First-principles data

GFN1-xTB (tight binding) run on SiGe [P-6m2], +0.8% uniaxial strain along [11-20] finished: strain energy = 0.514 meV per atom, σ_uniaxial (tensile > 0) = 0.888 GPa
CHGNet 0.3.0 (machine-learned potential) run on cubic cesium tin bromide [Pm-3m], biaxially strained by +2.4% in the (001) plane, cell otherwise fixed finished: strain energy = 5.194 meV per atom, mean in-plane normal stress in the tension-positive convention = 0.784 GPa
PET-OMat-S (machine-learned potential) run on kalsilite AlKSiO4 [P31c], biaxially strained by -3% in the (0001) plane, cell otherwise fixed finished: strain energy = 11.58 meV per atom, mean in-plane normal stress in the tension-positive convention = -4.430 GPa
MACE-MPA-0 (machine-learned potential) run on Al2Ga2InYP6 [Cm], -1.6% (010) biaxial strain finished: strain energy = 4.702 meV per atom, mean in-plane normal stress in the tension-positive convention = -1.992 GPa